Simulation summary

r2SCAN predicts that Sr3MgGeN4 (space group Pnna) has an electrons per atom (filled shells, Ge 4s) of 1.0, a band centre from the valence band top (filled shells, Ge 4s) of -9.59 eV, an electrons per atom (filled shells, Ge 4p) of 1.2, a band centre from the valence band top (filled shells, Ge 4p) of -3.20 eV, an electrons per atom (filled shells, N 2p) of 4.7 and a band centre from the valence band top (filled shells, N 2p) of -1.54 eV.
r2SCAN+rVV10 gives FrAuBr3 (space group I4/mmm) an electrons per atom (filled shells, Au 5d) of 9.4, a band centre from the valence band top (filled shells, Au 5d) of -3.42 eV, an electrons per atom (filled shells, Br 4p) of 5.5 and a band centre from the valence band top (filled shells, Br 4p) of -2.27 eV.
r2SCAN predicts that Hf4Sn2CN (space group P-3m1) has an electrons per atom (filled shells, C 2p) of 3.3, a band centre from the Fermi level (filled shells, C 2p) of -3.94 eV, an electrons per atom (filled shells, N 2p) of 4.0 and a band centre from the Fermi level (filled shells, N 2p) of -6.07 eV.
r2SCAN gives Ni2ZnAs (space group P21/c) an electrons per atom (filled shells, Ni 3d) of 8.9, a band centre from the Fermi level (filled shells, Ni 3d) of -1.96 eV, an electrons per atom (filled shells, Zn 3d) of 10, a band centre from the Fermi level (filled shells, Zn 3d) of -7.05 eV, an electrons per atom (filled shells, As 4s) of 1.7 and a band centre from the Fermi level (filled shells, As 4s) of -11.99 eV.
r2SCAN gives Zr3Ni3PdAs4 (space group Pm) an electrons per atom (filled shells, As 4s) of 1.5, a band centre from the Fermi level (filled shells, As 4s) of -12.17 eV, an electrons per atom (filled shells, As 4p) of 3.8 and a band centre from the Fermi level (filled shells, As 4p) of -4.31 eV.
r2SCAN predicts that LaCu2InSn (space group P4/nmm) has an electrons per atom (filled shells, In 5s) of 1.2, a band centre from the Fermi level (filled shells, In 5s) of -5.66 eV, an electrons per atom (filled shells, In 5p) of 2.3, a band centre from the Fermi level (filled shells, In 5p) of -2.63 eV, an electrons per atom (filled shells, Sn 5s) of 1.4 and a band centre from the Fermi level (filled shells, Sn 5s) of -7.67 eV.
r2SCAN+rVV10 gives Y4GeSb2Se (space group P2/m) an electrons per atom (filled shells, Y 4d) of 2.0, a band centre from the Fermi level (filled shells, Y 4d) of -2.61 eV, an electrons per atom (filled shells, Ge 4s) of 1.4, a band centre from the Fermi level (filled shells, Ge 4s) of -7.87 eV, an electrons per atom (filled shells, Ge 4p) of 3.3 and a band centre from the Fermi level (filled shells, Ge 4p) of -1.45 eV.
r2SCAN+rVV10 predicts that C6H16Cl2GeP2 (space group C2/c) has an electrons per atom (filled shells, Ge 4s) of 1.8, a band centre from the valence band top (filled shells, Ge 4s) of -5.63 eV, an electrons per atom (filled shells, Ge 4p) of 2.1, an electrons per atom (filled shells, C 2p) of 3.5, an electrons per atom (filled shells, P 3p) of 2.8 and an electrons per atom (filled shells, H 1s) of 0.6.
r2SCAN predicts that Hf3Ru4Sb (space group R-3m) has an electrons per atom (filled shells, Sb 5p) of 3.3 and a band centre from the Fermi level (filled shells, Sb 5p) of -5.41 eV.
r2SCAN gives BaIn2Ga (space group Amm2) an electrons per atom (filled shells, Ba 5p) of 5.9, a band centre from the Fermi level (filled shells, Ba 5p) of -13.98 eV, an electrons per atom (filled shells, In 5s) of 1.3, a band centre from the Fermi level (filled shells, In 5s) of -5.44 eV, an electrons per atom (filled shells, In 5p) of 2.2 and a band centre from the Fermi level (filled shells, In 5p) of -2.73 eV.
r2SCAN predicts that Fe5Ga2Si (space group I4/mmm) has an electrons per atom (filled shells, Si 3p) of 3.2 and a band centre from the Fermi level (filled shells, Si 3p) of -4.64 eV.
r2SCAN+rVV10 predicts that C13H13ClCuN2O3 (space group P-1) has an electrons per atom (filled shells, C 2p) of 2.7, a band centre from the valence band top (filled shells, C 2p) of -5.26 eV, an electrons per atom (filled shells, O 2p) of 4.7, a band centre from the valence band top (filled shells, O 2p) of -3.74 eV, an electrons per atom (filled shells, Cl 3p) of 5.7 and a band centre from the valence band top (filled shells, Cl 3p) of -1.91 eV.
r2SCAN predicts that V4Ni2Rh3 (space group C2/m) has an electrons per atom (filled shells, V 3d) of 3.9, a band centre from the Fermi level (filled shells, V 3d) of -2.02 eV, an electrons per atom (filled shells, Ni 3d) of 8.8, a band centre from the Fermi level (filled shells, Ni 3d) of -2.14 eV, an electrons per atom (filled shells, Rh 4d) of 8.3 and a band centre from the Fermi level (filled shells, Rh 4d) of -3.35 eV.
r2SCAN+rVV10 gives SrIn2As2 (space group P2/m) an electrons per atom (filled shells, In 5s) of 1.1, a band centre from the valence band top (filled shells, In 5s) of -5.72 eV, an electrons per atom (filled shells, In 5p) of 1.8, an electrons per atom (filled shells, As 4s) of 1.6, a band centre from the valence band top (filled shells, As 4s) of -10.66 eV and an electrons per atom (filled shells, As 4p) of 4.1.
r2SCAN predicts that U2Ni21B6 (space group Fm-3m) has an electrons per atom (filled shells, U 6d) of 3.7, a band centre from the Fermi level (filled shells, U 6d) of -3.86 eV, an electrons per atom (filled shells, U 5f) of 2.9, a band centre from the Fermi level (filled shells, U 5f) of -1.98 eV, an electrons per atom (filled shells, Ni 3d) of 8.8 and a band centre from the Fermi level (filled shells, Ni 3d) of -2.28 eV.
r2SCAN gives Ta3W4 (space group I4/mmm) an electrons per atom (filled shells, Ta 5d) of 4.0, a band centre from the Fermi level (filled shells, Ta 5d) of -2.10 eV, an electrons per atom (filled shells, W 5d) of 5.0 and a band centre from the Fermi level (filled shells, W 5d) of -2.37 eV.